First-principles data

PoTe (space group Fm-3m) | r²SCAN+rVV10 | states at Fermi level: 0.551 per eV per atom
RhCd (space group Pm-3m) | r2SCAN meta-GGA | states at Fermi level: 0.605 per eV per atom
LaYb (space group Pm-3m) | r2SCAN meta-GGA | states at Fermi level: 1.411 per eV per atom
Nb5Pt3 (space group Fmmm) | r2SCAN meta-GGA | states at Fermi level: 0.916 per eV per atom
CuTe2 (space group P-3m1) | r²SCAN+rVV10 | states at Fermi level: 0.495 per eV per atom
NbP3 (space group Pnma) | r2SCAN meta-GGA | states at Fermi level: 0.149 per eV per atom
LaAcCrS4 (space group I4mm) | r²SCAN+rVV10 | states at Fermi level: 0.041 per eV per atom
RhZn2 (space group I4/mmm) | r2SCAN meta-GGA | states at Fermi level: 0.243 per eV per atom
AlIrS (space group P213) | r2SCAN meta-GGA | states at Fermi level: 0.531 per eV per atom
Ba3Ag2 (space group I4/mmm) | r2SCAN meta-GGA | states at Fermi level: 0.97 per eV per atom
Y4GaAlSi6 (space group P-6m2) | r2SCAN meta-GGA | states at Fermi level: 0.525 per eV per atom
Ti2Mo3S10 (space group P3m1) | r2SCAN meta-GGA | states at Fermi level: 0.11 per eV per atom
ZrSiPo (space group P4/nmm) | rev-vdW-DF2 | states at Fermi level: 0.277 per eV per atom
CaCuSbF (space group P4/nmm) | r²SCAN+rVV10 | states at Fermi level: 0.193 per eV per atom
LaYSi4 (space group P6/mmm) | r2SCAN meta-GGA | states at Fermi level: 0.43 per eV per atom
rock-salt AgO | r2SCAN meta-GGA | states at Fermi level: 0.658 per eV per atom